First-principles data

reaction Ru(cod)(CO)3* → Ru(CO)3* + cod* on Ru(0001) precovered with 7.5 CO per nm², 1.59 nm² cell, cod: 1,5-cyclooctadiene / harmonic transition-state theory on RPBE//rev-vdW-DF2 (remark: a ligand is bound by another atom than usual; only an estimate, as no saddle converged; may be too fast, as any rise to the separated fragments isn't counted; the reactant is unbound in this method, so this means little) / log10(kf/s⁻¹) at 200 °C -17.8 / log10(kf/s⁻¹) at 300 °C -12.4 / log10(kf/s⁻¹) at 400 °C -8.6
splitting of surface-bound SiHBr₂ into surface-bound SiHBr and one bromine adatom on the molybdenum/silicon-terminated (110) face of tetragonal MoSi₂ / harmonic transition-state theory on optB88-vdW//rev-vdW-DF2 (remark: the same calculation in rev-vdW-DF2 missed its lab check on barriers; the saddle has no imaginary mode on a rigid slab; the saddle is mainly another motion than the bond's breaking) / log10(kf/s⁻¹) at 200 °C 10.4 / log10(kf/s⁻¹) at 300 °C 10.8 / log10(kf/s⁻¹) at 400 °C 11.1 / log10 of the backward rate constant in site⁻¹ s⁻¹ at 300 °C and unit coverages 10.1
reaction MoH2(EtCp)2* → MoH2(cyclo[C(CH2CH2)CHCHCHCH])(EtCp)* + H* on Mo(110) precovered with 1.7 (EtCp) per nm², 1.75 nm² cell / harmonic transition-state theory on rev-vdW-DF2 (remark: this method missed its lab check on clean surfaces' barriers; an adsorbate's ring lies on the surface, and has nearly left its metal; may be too fast, as any rise to the separated fragments isn't counted) / log10(kf/s⁻¹) at 200 °C 0.6 / log10(kf/s⁻¹) at 300 °C 2.6 / log10(kf/s⁻¹) at 400 °C 4.0
reaction Ir(acac)3* → Ir(CH₃C(O)CC(CH₃)O)(acac)2* + H* on Ir(111) precovered with 3.7 CH₃ per nm², 1.61 nm² cell, acac: acetylacetonate / harmonic transition-state theory on r2SCAN+rVV10//rev-vdW-DF2 (remark: the same calculation in rev-vdW-DF2 missed its lab check on clean surfaces' barriers; may be too fast, as any rise to the separated fragments isn't counted) / log10(kf/s⁻¹) at 200 °C 10.1 / log10(kf/s⁻¹) at 300 °C 10.7 / log10(kf/s⁻¹) at 400 °C 11.2
reaction SiH3CH3* → CH3* + SiH3* on Si-terminated NiSi2(111) precovered with 5.2 CH3 per nm², 1.15 nm² cell / harmonic transition-state theory on r2SCAN+rVV10//rev-vdW-DF2 (remark: the same calculation in rev-vdW-DF2 missed its lab check on clean surfaces' barriers) / log10(kf/s⁻¹) at 200 °C -8.0 / log10(kf/s⁻¹) at 300 °C -4.7 / log10(kf/s⁻¹) at 400 °C -2.3 / log10 of the backward rate constant in site⁻¹ s⁻¹ at 300 °C and unit coverages -8.3 / log10 of the reactive sticking coefficient at 300 °C, neglecting site blocking by the layer -17.3
the reaction Al(C2H5)* + H* → Al* + C2H6* on Al/Ru-terminated RuAl(110) / harmonic transition-state theory on optB88-vdW//rev-vdW-DF2 (remark: the same calculation in rev-vdW-DF2 missed its lab check on barriers) / log10 of the forward rate constant in site⁻¹ s⁻¹ at 200 °C and unit coverages -4.7 / log10 of the forward rate constant in site⁻¹ s⁻¹ at 300 °C and unit coverages -1.6 / log10 of the forward rate constant in site⁻¹ s⁻¹ at 400 °C and unit coverages 0.6 / log10 of the backward rate constant in site⁻¹ s⁻¹ at 300 °C and unit coverages 1.6
the reaction SiClOCH3* → CH3O* + SiCl* on Si-terminated HfSi(210) (axes b < c < a) / harmonic transition-state theory on r2SCAN+rVV10//rev-vdW-DF2 (remark: the same calculation in rev-vdW-DF2 missed its lab check on barriers) / log10(kf/s⁻¹) at 200 °C 7.4 / log10(kf/s⁻¹) at 300 °C 8.4 / log10(kf/s⁻¹) at 400 °C 9.1 / log10 of the backward rate constant in site⁻¹ s⁻¹ at 300 °C and unit coverages 8.1
Rh(CH₂CHCH₂)₃* + O* → Rh(CH₂CHCH₂)₂(CH₂CHCH)* + OH* over Rh(111) at an O precoverage of 10.2 per nm², 1.57 nm² cell / harmonic transition-state theory on r2SCAN+rVV10//rev-vdW-DF2 (remark: the same calculation in rev-vdW-DF2 missed its lab check on clean surfaces' barriers; an adsorbed state may be short-lived; the slab's lower magnetic state isn't used; may be too fast, as any rise to the separated fragments isn't counted) / log10 of the forward rate constant in site⁻¹ s⁻¹ at 200 °C and unit coverages -4.5 / log10 of the forward rate constant in site⁻¹ s⁻¹ at 300 °C and unit coverages -1.4 / log10 of the forward rate constant in site⁻¹ s⁻¹ at 400 °C and unit coverages 0.8
the reaction SiH2SiH2* → 2 SiH2* on Co/Si-terminated CoSi2(110) / harmonic transition-state theory on RPBE//rev-vdW-DF2 (remark: the saddle has no imaginary mode on a rigid slab; the barrier may be far too high, as the path may not begin at the reactant's lowest pose) / log10(kf/s⁻¹) at 200 °C 3.3 / log10(kf/s⁻¹) at 300 °C 5.1 / log10(kf/s⁻¹) at 400 °C 6.4 / log10 of the backward rate constant in site⁻¹ s⁻¹ at 300 °C and unit coverages 8.2
H loss from adsorbed CH₄ to give CH₃* and H* on the Al/Co termination of CoAl(110) after preadsorption of 6.6 Al(CH₃)/nm², 0.91 nm² cell / harmonic transition-state theory on rev-vdW-DF2 (remark: this method missed its lab check on clean surfaces' barriers; the barrier may be too high, as the path starts above the reactants' lowest state) / log10(kf/s⁻¹) at 200 °C -2.6 / log10(kf/s⁻¹) at 300 °C -0.4 / log10(kf/s⁻¹) at 400 °C 1.2 / log10 of the reactive sticking coefficient at 300 °C, neglecting site blocking by the layer -12.1
formation of AlH₂* and N(CH₃)₃* from AlH₂(N(CH₃)₃)* on the NiAl(100) surface terminated by Al atoms / harmonic transition-state theory on rev-vdW-DF2 (remark: this method missed its lab check on barriers; only an estimate, as no saddle converged) / log10(kf/s⁻¹) at 200 °C 4.5 / log10(kf/s⁻¹) at 300 °C 6.0 / log10(kf/s⁻¹) at 400 °C 7.1 / log10 of the backward rate constant in site⁻¹ s⁻¹ at 300 °C and unit coverages 5.9
the reaction AlI* → Al* + I* on Al-terminated Al3Ta(110) precovered with 17.2 Al per nm², 1.4 nm² cell / harmonic transition-state theory on RPBE//rev-vdW-DF2 (remark: the surface itself rearranges) / log10(kf/s⁻¹) at 200 °C 6.2 / log10(kf/s⁻¹) at 300 °C 7.4 / log10(kf/s⁻¹) at 400 °C 8.2 / log10 of the backward rate constant in site⁻¹ s⁻¹ at 300 °C and unit coverages 9.9 / log10 of the reactive sticking coefficient at 300 °C 0.0
reaction Cu(acac)2* → Cu(acac)* + acac* on Al-terminated θ-CuAl2(001), acac: acetylacetonate / harmonic transition-state theory on optB88-vdW//rev-vdW-DF2 (remark: the same calculation in rev-vdW-DF2 missed its lab check on barriers; the surface itself rearranges; the saddle has no imaginary mode on a rigid slab; it probably has a faster way to split; an earlier saddle may be higher) / log10(kf/s⁻¹) at 200 °C 8.2 / log10(kf/s⁻¹) at 300 °C 9.0 / log10(kf/s⁻¹) at 400 °C 9.6
NiSi(010) surface step SiF₃CH₃(ad) → SiF₂CH₃(ad) + F(ad) (Ni/Si-terminated, cell edges b < a < c) / harmonic transition-state theory on RPBE//rev-vdW-DF2 (remark: the reactant is unbound in this method, so this means little) / log10(kf/s⁻¹) at 200 °C 0.0 / log10(kf/s⁻¹) at 300 °C 2.0 / log10(kf/s⁻¹) at 400 °C 3.5
scission of surface-bound CHCHCHCHCCH into surface-bound CHCHCHCH and CHC on the Hf/N termination of HfN(100) / harmonic transition-state theory on rev-vdW-DF2 (remark: this method missed its lab check on barriers; a much lower path may exist) / log10(kf/s⁻¹) at 200 °C -0.6 / log10(kf/s⁻¹) at 300 °C 1.8 / log10(kf/s⁻¹) at 400 °C 3.5 / log10 of the backward rate constant in site⁻¹ s⁻¹ at 300 °C and unit coverages 7.1
surface step ZrF₄* + AlI₃* → AlFI₃* + ZrF₃* at the Al-terminated (110) facet of D0_23-type ZrAl₃ / harmonic transition-state theory on optB88-vdW//rev-vdW-DF2 (remark: the same calculation in rev-vdW-DF2 missed its lab check on barriers; close to its periodic image, so may depend on the cell's size; further bonds break past the saddle) / log10 of the forward rate constant in site⁻¹ s⁻¹ at 200 °C and unit coverages -0.8 / log10 of the forward rate constant in site⁻¹ s⁻¹ at 300 °C and unit coverages 1.8 / log10 of the forward rate constant in site⁻¹ s⁻¹ at 400 °C and unit coverages 3.7 / log10 of the backward rate constant in site⁻¹ s⁻¹ at 300 °C and unit coverages 13.1
dissociation of adsorbed SiH₃N(CH₃)₂ into adsorbed N(CH₃)₂ and SiH₃ on the Si-terminated (111) surface of C54 TiSi₂ carrying 8.8 Si adatoms per nm², 1.36 nm² cell / harmonic transition-state theory on optB88-vdW//rev-vdW-DF2 (remark: the same calculation in rev-vdW-DF2 missed its lab check on clean surfaces' barriers) / log10(kf/s⁻¹) at 200 °C 5.7 / log10(kf/s⁻¹) at 300 °C 6.8 / log10(kf/s⁻¹) at 400 °C 7.6 / log10 of the backward rate constant in site⁻¹ s⁻¹ at 300 °C and unit coverages 2.9 / log10 of the reactive sticking coefficient at 300 °C -3.8